Al2PSb [P-4m2, No. 115], at 1 GPa
functional: DFT (PBEsol)
calculated Eg: 0.50 eV

B1 SSr, at 6 GPa
functional: HSE06@PBE
calculated Eg: 3.25 eV
observed: SSr (Fm-3m) at ambient pressure: band gap = 4.1 eV (298 K)